DFT results

[r2SCAN+U+rVV10] monoclinic copper manganese oxide CuMn2O5 [#15]: spin-spiral stabilization energy relative to the most stable collinear configuration = 0.0 meV per magnetic atom, fraction of the spin-twist energy cost canceled by competing exchange interactions = 5 %, departure from collinearity between the closest mutually rotated neighbouring moments in the spiral = 0.00 °, turn angle per unit length of the magnetic spiral = 0 ° per nm